[rev-vdW-DF2] IrH(CO)4 on O-precovered Ir(111) (7.8 O/nm²), slab area 1.03 × 10⁻¹⁴ cm² per cell (remark: the layer rearranges into a higher form than its reference, and a lower one may exist; an adsorbed state may be short-lived): shortest Ir-Ir bond length at the adsorbate/surface interface = 2.71 angstrom, shortest C–Ir bond length between adsorbate and surface = 1.95 angstrom, shortest H–Ir bond length between adsorbate and surface = 1.70 angstrom, maximum Ir-C bond length within the adsorbate = 2.24 angstrom, maximum C-O bond length within the adsorbate = 1.18 angstrom, r(Ir–H) within the adsorbate = 1.88 angstrom